Calculated properties

Y2Cl2I3Br [P1], at the lattice parameters of Sc2Cl2I3Br | r²SCAN+D3(BJ) (remark: without LO-TO splitting) | highest Γ-point phonon frequency: 269 cm^-1
B2CS [I-42d] | DFT (r2SCAN) | ΔH_f: -0.26 eV/atom
Pb2CdSn2S5 [R-3m] | hybrid DFT (HSE06) | calculated direct band gap: 0.672 eV
Li2PbSnCl6 [R3] | DFT (PBEsol) (remark: without LO-TO splitting) | highest Γ-point phonon frequency: 278 cm^-1
Ga2AlBAs4 [P3m1], at the lattice parameters of Ga2AlBP4 | DFT (r2SCAN) | average nearest-neighbor distance: 2.230 Å | As-site bond distance averaged over the first neighbor shell: 2.273 Å
TaMnIrRh [Pmmm] | DFT (r2SCAN) (remark: doubtful: it relaxed to a cell whose proportions differ from the given one's by over 8%) | DOS within ~0.4 eV of E_F: 0.508 states/eV per atom | spin polarization near the Fermi level: -44.17 % | maximum zone-centre vibrational frequency of the computational cell: 249.5 cm^-1 | max. atomic spin moment m_s: 3.786 μ_B | formation energy referenced to the P4/mmm phases of TaMnIr2 and TaMnRh2: -6.606 meV per atom
BaZrAs2O8 [P-3m1] | hybrid DFT (HSE06) | calculated direct band gap: 5.694 eV
Au3InSb2 [I4/mmm] | DFT (r2SCAN) | lattice constant a: 3.983 Å | c lattice constant: 17.50 Å | mass density: 11.36 g cm⁻³ | average nearest-neighbor distance: 2.782 Å